DFT results

compound & system & theory & remark & frozen-atom removal energy (to take neutral HfCl far away with every atom frozen) [eV] \\
\hline
chlorinated monoclinic HfO2(-111) with 2.3 terminal Cl per nm² and 6.9 bridging Cl per nm² & recoil ejection of HfCl from the surface, kick along the outward normal to the group HfCl as a whole with ligands that it shared with its neighbours, which has 4 Hf-O, 2 Hf-Cl and 2 Cl-Hf bonds to the surface and whose Hf lies 2.16 Å below the highest atom, 1.31 nm² cell at 0 K & r2SCAN & not checked against measurements & 18.97 \\